First-principles data

Al2MgO4 spinel, interstitial silver / HSE06 / nearest-neighbour Ag–O distance, charge state +3 2.06 angstrom / nearest-neighbour Ag–O distance, charge state +2 1.98 angstrom / nearest-neighbour Ag–O distance, charge state +1 2.00 angstrom / nearest-neighbour Ag–O distance, charge state -1 2.16 angstrom
hexagonal GaN, indium-fluorine pair (In_{Ga}–F_{N}), charge +1, spin 1/2, about Cs symmetry, nucleus: Ga with 4 N at 1.93 to 1.99 Å, 5.23 Å from the atom with the most spin / PBEsol on HSE06 geometries (remark: this charge is never the stable one; the isotropic part lacks core polarization) / Fermi contact term for ⁶⁹Ga 30.8 MHz / dipolar hyperfine coupling T(⁶⁹Ga) (A∥ = A_iso + 2T) 1.66 MHz
bare Si(100), with buckled dimers (p(2×2)), one impact of a neutral 25 eV Xe atom, incident along the normal, aimed at a point 0.1 Å from the highest Si atom, on a line that passes 0.10 Å from Si at the top and 1.82 Å from Si 1.4 Å below the top, slab at 0 K, at the moment of the greatest force on the projectile / RPBE on r²SCAN geometries (remark: not checked against measurements; one trajectory, not a mean) / potential energy with respect to the substrate at rest and the projectile at infinite separation 4.64 eV
V_Ga near the SiO2/(1-100)-oriented GaN interface, 1.5 Å into the GaN from interface 2, at a site bonded to 4 N / TASK (remark: one site in one model; one charge is only metastable; the defect moves or rebonds away from this site; the same calculation in HSE06 missed its lab check) / Fermi level position above the GaN VBM where the stable charge state changes between +4 and +3 -0.91 eV
the aqueous equilibrium [Co(NO3)(H2O)5]²⁺ ⇌ [Co(NO3)(OH)(H2O)4]⁺ + H⁺, ligand, in any protonation state: nitrate / ωB97M-V/SMD//B3LYP-D4 with no outer waters and a literature proton hydration energy (remark: this method missed its lab check; the method's mean absolute error on like measurements is 4.1 log units; a closed shell was kept, though an open one is lower) / acidity constant pK_a at 25 °C -3.8 / ΔrG° at 25 °C -21.8 kJ mol⁻¹
HfF4(100) facet, reaction Hf(dmae)2* + 2 F* → Hf vacancy + HfF2(dmae)2(g) (dmae = 2-dimethylaminoethoxide) at a top Hf atom (originally bonded to 6 F), 1.52 nm² cell / HSE06-D3(BJ)//r²SCAN+rVV10 (remark: not checked against measurements; a state may be metastable) / energy cost of releasing the etch product from the surface into the gas phase 3.93 eV
fluorinated wurtzite ZnO(10-10) with 11.9 F per nm², surface Zn atom (bonded to 2 O and F, and to Cl of the adsorbate; 1.2 Å below the adsorbate-free surface's top heavy atom) beside reacted SiH2Cl2 (split into ClFH2Si (with F from the slab, with no bond to the surface) and Cl (on Zn)), coverage 0.75 per nm² / PBEsol ΔSCF on r²SCAN+rVV10 geometries (remark: its lab check passed, but had no case like this; the surface is metastable, as it has a lower form; other products may be lower) / Zn 2p3/2 binding energy shift relative to the substrate peak 0.34 eV
amorphous In-Ga-Zn oxide (In:Ga:Zn = 2:1:3), O atom (neighbours Zn at 1.95 Å (which has 5 O), In at 2.08 Å (5 O), In at 2.10 Å (5 O); 2.4 Å from the defect) at interstitial H (charge -1; as H on metal; nearest metals In at 1.9 Å, In at 2.5 Å, In at 2.5 Å, Zn at 2.5 Å and Ga at 2.7 Å) / r²SCAN ΔSCF (remark: not checked against measurements; a learned potential made the glass; usually not the lowest form at this charge; without the cell's charged background, about 0.2 eV higher per unit of positive charge) / O 1s XPS binding energy shift vs. the mean over O atoms in the defect-free film -0.70 eV
CdI2-type ZnCl2 on HfS2 in antiparallel AbC AcB stacking, sites lettered from the bottom, anions in capitals, strained to a common lattice / HSE06 on r²SCAN+rVV10 geometries (remark: not checked against measurements) / energy of the valence band top at the Gamma point measured from the vacuum level above -6.875 eV / contribution of layer 1 from the bottom to the valence band maximum 100 % / contribution of layer 2 from the bottom to the valence band maximum 0.00 % / M-valley conduction band edge Ec relative to the vacuum level on the upper side -4.930 eV / layer-projected weight of the conduction band minimum (CBM) on layer 1 from the bottom 100 % / layer-projected weight of the conduction band minimum (CBM) on layer 2 from the bottom 0.00 %
4H-SiC, magnesium-boron pair (Mg_{Si}–B_{Si}), on the quasi-cubic site of Si and the quasi-cubic site of Si, net spin 2 μB at charge -1 and 1 μB at charge -2 / HSE06 (remark: the spin is unsure) / (-/2-) defect level above the top of the valence band 1.05 eV / (-/2-) defect level below the bottom of the conduction band 2.09 eV
amorphous In-Ga-Zn oxide (In:Ga:Zn = 1:1:4), Zn atom (with a share of the trapped electrons; neighbours O at 1.94, 1.96 and 2.13 Å; nearest metal Zn at 2.53 Å; 1.61 Å from the defect) at an O vacancy (charge 0; the missing O was bonded to 1 In and 2 Zn; nearest metals Zn at 1.6 Å, Zn at 1.7 Å, In at 1.8 Å, Zn at 2.8 Å and In at 3.0 Å) / r²SCAN ΔSCF (remark: not checked against measurements; a learned potential made the glass) / Zn 2p XPS binding energy shift vs. the mean over Zn atoms in the defect-free film 0.19 eV
reaction Ru(Me-amd)2(CO)2* → Ru(Me-amd)(CO)2* + Me-amd* on Ru(0001), Me-amd: N,N'-dimethylacetamidinate / harmonic transition-state theory on optB88-vdW//rev-vdW-DF2 (remark: the same calculation in rev-vdW-DF2 missed its lab check on barriers; a ligand is bound by another atom than usual; DFT didn't follow the whole path) / log10 of the site-normalized backward rate constant in s⁻¹ at unit coverages, 300 °C 5.8
the aqueous cleavage of the Al-O bond of Al(OH)2(H2O)-OAl(OH)2(H2O) (a cluster model of Al2O3) by H3PO4, 3 further explicit waters, etchant at 1 mol/L, a path on which the metal first binds the new group / r²SCAN-D4/SMD//B3LYP-D4 (remark: this method missed its lab check; the metal has fewer neighbors than in many solids, so may react far more easily than its film; the metal may hold too few waters; ωB97M-V's barriers on metals are below measured ones; forms with a further bridge, which can be much lower, were left out) / decadic logarithm of the Eyring–Polanyi rate per bond in s⁻¹ at 25 °C with etchant at 1 mol dm⁻³ 4.8
C (Fd-3m), Ge on C's site next to interstitial H, net spin 0 μB at charge +1 and 1 μB at charge 0 / HISS (remark: it has rearranged away from the named sites; the pair isn't bound at some charges; from an extrapolated curve; such barriers missed their lab check, and real ones can be far lower) / classical barrier for electron capture at charge state +1 (configuration-coordinate diagram) 1.71 eV
monoclinic HfO2, rhodium substitutional on hafnium, charge +2, spin 3/2, about C1 symmetry, nucleus: O with 1 Rh at 2.13 Å and 3 Hf at 2.20 to 2.45 Å, 2.13 Å from the atom with the most spin / HSE06 (remark: a lower, rearranged state exists) / ¹⁷O principal hyperfine coupling constant (smallest in magnitude) -0.32 MHz / intermediate-magnitude principal value of the ¹⁷O hyperfine tensor -4.67 MHz / largest-magnitude principal value of the ¹⁷O hyperfine tensor -9.34 MHz / core-polarisation term of the isotropic ¹⁷O HFCC 3.00 MHz
the reaction MoCl4* → MoCl3* + Cl* on Mo(110) precovered with 14.3 Al per nm², 1.12 nm² cell / harmonic transition-state theory on optB88-vdW//rev-vdW-DF2 (remark: the same calculation in rev-vdW-DF2 missed its lab check on clean surfaces' barriers; may be too fast, as any rise to the separated fragments isn't counted; further bonds break past the saddle) / reactive sticking coefficient at 300 °C (log10) 0.0